Calculated properties

Calculations on OsNaBr₆ (R3̄m, no. 166) (at 1 gigapascals) with DFT-r2SCAN yield an average volume per atom of 33 A^3/atom.
With DFT-PBEsol, we obtain for HgIrSe₄ (P2/m, no. 10) a ΔE_f of -0.2 eV/atom.
Calculations on a two-dimensional crystal of SnS₂ with DFT (LDA) (remark: without LO-TO splitting) yield a highest optical phonon frequency at Γ of 362 cm-1.
Calculations on TlBiF₆ (R3̄, no. 148) with DFT-r2SCAN yield an average volume per atom of 17 A^3/atom.
Calculations on Pt₃CuRh (I4mm, no. 107) with DFT-PBEsol yield an average volume per atom of 14 A^3/atom.
With DFT-PBEsol, we obtain for ordered HfTe₀.₂₅Se₀.₇₅ (C2, no. 5) ((010) biaxial strain, ε = -1.6%) an elastic strain energy of 8.038 meV per atom and a mean in-plane stress σ_∥ (positive = tensile) of -3.986 GPa.
With WC, we obtain for LiHg2GaSe4 (I-4) an average volume per atom of 26 A^3/atom.
With DFT (LDA), we obtain for Ga₃Ag₂CuY₃ (P6̄2m, no. 189) an electronic DOS in a window of about ±0.2 eV centered on the Fermi energy of 0.510 states/eV per atom.
With B3LYP, we obtain for BaOsF6 (R-3m) a maximum spin magnetic moment on a single atom of 1.042 Bohr magnetons.
With DFT-PBEsol, we obtain for Ga₂Sr₆O (Fm3̄m, no. 225) a calculated E_gap of 0.0 eV.
Calculations on In₃NiSc₄ (P4/mmm, no. 123) (without spin polarization) with DFT-r2SCAN yield an electronic DOS in a window of about ±0.4 eV centered on the Fermi energy of 0.666 states/eV per atom and a relative energy E_rel (FM-initialized state taken as zero) of 91.08 meV per Ni atom.
With MACE-MPA-0+D3(BJ) (machine-learned potential), we obtain for ordered Hf₀.₇₅Ti₀.₂₅O₂ (R3̄m, no. 166) an average volume per atom of 10 A^3/atom.
With DFT-r2SCAN, we obtain for CaHgPH (R-3m) an average volume per atom of 19 A^3/atom.
With PBEsol+DMFT, we obtain for Sn₂CrTi₅O (Cm, no. 8) a largest paramagnetic-state d-shell local moment at long times of 0.423 Bohr magnetons, a largest equal-time local magnetic moment of any d shell of 2.034 Bohr magnetons and a quasi-particle mass in units of the bare band mass of 1.346.
With DFT-r2SCAN, we obtain for NiPt₃ (P4/mmm, no. 123) (uniaxial strain ∥ [001]: +1.6%) an average volume per atom of 14 A^3/atom.
With MACE-MPA-0 (machine-learned potential), we obtain for Ga₂In (I4/mmm, no. 139) (remark: doubtful: it relaxed to a cell whose proportions differ from the given one's by over 8%) a stiffness matrix element C44 of 8.09 GPa, a VRH Poisson's ratio of 0.444, a speed of sound (longitudinal, polycrystalline) of 2.850 km s⁻¹, a polycrystalline transverse sound velocity of 0.904 km s⁻¹ and a Debye temperature from elastic constants of 109.7 K.
Calculations on V₂CaO₆ (C2/m, no. 12) ((001) biaxial strain, ε = -2.4%) with DFT-HSE06 yield an average volume per atom of 15 A^3/atom.
With DFT (LDA), we obtain for Pb₅Au₂ (R3̄m, no. 166) a calculated E_gap of 0.0 eV.
With DFT-HSE06, we obtain for RhLiRb₂F₆ (Fm3̄m, no. 225) a calculated E_g^dir of 4.439 eV and a median photon energy of the optical transitions of 16.13 eV.
With DFT-HSE06, we obtain for KB₂BiO₆ (R3̄, no. 148) a stiffness matrix element C33 of 53.85 GPa, a stiffness matrix element C44 of 18.83 GPa, a VRH Poisson's ratio of 0.261, a speed of sound (longitudinal, polycrystalline) of 4.649 km s⁻¹, a polycrystalline transverse sound velocity of 2.646 km s⁻¹ and a Debye temperature from elastic constants of 367.6 K.
With DFT-PBEsol, we obtain for Cd2Zn3Se3Te2 (Cm) an average volume per atom of 27 A^3/atom.
With PET-OMAD-S (machine-learned potential), we obtain for ordered Pd₂Al₁.₅Ga₁.₅ (Pm, no. 6) (Pm site ordering, fraction of unlike pairs = 61%) a Debye temperature from elastic constants of 351.8 K.
Calculations on PtHfS₃Te (P3m1, no. 156) (uniaxial strain ∥ [0001]: +1.5%) with DFT-HSE06 yield a calculated E_g^dir of 1.421 eV and a median photon energy of the optical transitions of 3.533 eV.
Calculations on NbWMo2Si2Ge6 (Imm2) with DFT-PBEsol yield a ΔE_f of -0.3 eV/atom.